First-principles data

r2SCAN+rVV10 run on Sr7Bi3O2 (I4/mmm) finished: average volume per atom = 29.7 Å³ per atom
Boltzmann equation in r2SCAN run on LuPaO4 (#123) finished: wave-like tunneling fraction of the lattice thermal conductivity at 300 K from the Boltzmann transport equation with r2SCAN = 5.45 %, κL,max/κL,min (r2SCAN, 300 K) = 1.17, r2SCAN phonon thermal conductivity κph in the direction of poorest heat conduction at 300 K = 9.29 W/m-K, mean fractional phonon linewidth ⟨Γ/ω⟩ at T = 300 K from r²SCAN = 2.8 %, average lattice thermal conductivity at 300 K from the Boltzmann transport equation with r2SCAN = 10.37 W/m-K